With HSE06 fit to orders, we obtain for MnCrF₅ (#15) (transition: either) a HSE06 Weiss constant from a fit to ordered spin states of 8 K. Experimentally, MnCrF5 (phase not stated) has a Curie-Weiss temperature of -16 K (magnetic susceptibility).